Computed values

We ran r²SCAN+rVV10 on rhombohedral USb (R$\bar{3}$m, no. 166) and found that its formation energy per atom is -0.66 eV per atom. As measured, USb (Fm-3m) has a formation enthalpy of -138.5 kJ/mol (298.15 K, direct reaction calorimetry). When cubic PdAs$_3$ (Im$\bar{3}$, no. 204) is calculated with DFT-r2SCAN, the formation energy per atom is -0.21 eV per atom. We ran DFT-PBEsol on tetragonal MoTc$_2$Ga$_2$Ge$_4$ (I4mm, no. 107) and found that its formation energy per atom is -0.28 eV per atom. When orthorhombic Cs$_2$Pd (Pnma, no. 62) is calculated with DFT-PBE, the formation energy per atom is 0.06 eV per atom. When tetragonal Sr$_2$Pb$_2$EuCu$_3$O$_8$ (P4/mmm, no. 123) is calculated with DFT-r2SCAN, the formation energy per atom is -1.82 eV per atom. We ran DFT-r2SCAN on monoclinic Li$_4$(PO$_4$)F (Cc, no. 9) and found that its formation energy per atom is -2.69 eV per atom. We ran r²SCAN+rVV10 on NaTlSe2 (I4/mcm) and found that its formation energy per atom is -0.67 eV per atom. We ran DFT-PBE on orthorhombic NiSO$_4$ (Cmcm, no. 63) and found that its formation energy per atom is -1.09 eV per atom. When it is measured, the formation enthalpy is -1.539 eV/atom (298 K, dissociation pressure).